Simulation summary

## orthorhombic hafnium oxide (HfO2) (Pca21), missing hafnium atom (v_Hf), overall spin moment 1 μB when the defect charge is -3, 0 μB when it is -4, metastable arrangement when it is -4
HSE results
remark: one charge is never the lowest (negative U); such values missed their lab check
FWHM at 0 K of the luminescence from electron capture by a centre of charge -3: 0.59 eV